| Formula | Space group | System | Functional | Remark | Result |
|---|---|---|---|---|---|
| hydrogen-terminated Si(110) surface | - | band of the Ge-H stretch of GeH bonded to Ge and two Si (2 modes per cell) at the reacting site before the step H* + H* → H2(g) (at two bonded surface atoms (Ge-H and Ge-H)), slab model with a cell area of 1.3 nm² | rev-vdW-DF2 | not checked against measurements | infrared intensity (per cell, field normal to the surface) 31 km/mol |
| WCl₅ on TiN(111) terminated by a complete O layer in the following N positions, with H on one third of the O | - | non-dissociative adsorption, θ = 1.08 nm⁻² | r2SCAN+rVV10 | an idealized termination | net Bader charge on the adsorbate -0.51 e; work function change on adsorption 1.80 eV; magnitude of the adsorbate's Hirshfeld spin moment 1.66 μB |
| elementary step Co(CH₂CHCH₂)(CO)* + * → Co(CO)* + CH₂CHCH₂* on Co(0001) | - | - | harmonic transition-state theory on optB88-vdW//rev-vdW-DF2 | the same calculation in rev-vdW-DF2 missed its lab check on barriers; DFT didn't follow the whole path | log10 of the forward rate constant in s⁻¹ (200 °C) 6.8; log10 of the forward rate constant in s⁻¹ (300 °C) 7.7; log10 of the forward rate constant in s⁻¹ (400 °C) 8.4; log10 of the backward rate constant in s⁻¹ (300 °C, per site at unit coverages) 8.8 |
| 4-atom gold cluster on the bare (0001) face of β-Si₃N₄ | - | most stable of the structures adsorbed flat | r2SCAN+rVV10 | the surface is metastable, as it has a lower form; the flat form isn't level | shortest Au-Au distance within the cluster 2.65 Å; shortest distance to a surface N atom 2.10 Å; net Bader charge on the cluster -0.80 e; net Hirshfeld spin moment on the cluster 0.0 μB; adhesion energy against the free cluster frozen in this shape (positive if bound) 9.02 eV |
| zincblende Si₀.₅Ge₀.₅ | F4̄3m | silicon vacancy (VSi), ordered compound, not a random alloy, M_tot(q = -2) = 2 μB, M_tot(q = -3) = 1 μB | hybrid DFT (HSE06) | the spin is unsure; such barriers missed their lab check, and real ones can be far lower | classical capture barrier from the configuration-coordinate curves (electron capture at charge -2) 0.02 eV; Marcus capture barrier (electron capture at charge -2) 0.02 eV; Marcus capture barrier (hole capture at charge -3) 1.65 eV |
| low-density a-InGaZnO₄ (ρ = 4.75 g/cm³) | - | O atom (bonded to 1 In, 1 Ga and 2 Zn; 3.44 Å from the defect) at an O vacancy holding one H (charge +1; as H on metal; the missing O was bonded to 2 In and 1 Ga; nearest metals Ga at 1.9 Å, In at 2.4 Å, In at 2.9 Å, Zn at 3.3 Å and Zn at 4.0 Å) | HSE06 on r2SCAN geometries | such values missed their lab check; a learned potential made the glass | quadrupole coupling C_Q of ¹⁷O -1.71 MHz |
| Al(pentane-2,4-dionato)(CH₃)₂ adsorbate on CoAl(110) with mixed Al/Co termination | - | acac: acetylacetonate | rev-vdW-DF2 | - | shortest bond from adsorbate Al to surface Co 2.44 Å; shortest bond from adsorbate Al to surface Al 2.70 Å; shortest bond from adsorbate C to surface Co 2.03 Å; shortest bond from adsorbate C to surface Al 2.38 Å; shortest bond from adsorbate H to surface Co 1.63 Å; shortest bond from adsorbate O to surface Al 1.89 Å |
| Al replacing Si at the (112)[11̄0] STGB in C11b MoSi₂ | - | substitutional solute on the Si sublattice at the boundary plane, 0.82 nm²/solute | DFT (r2SCAN) | not checked against measurements; the solute relaxes over 1 Å off that site | segregation energy from a substitutional site in bulk MoSi2 (negative if bound) 0.16 eV |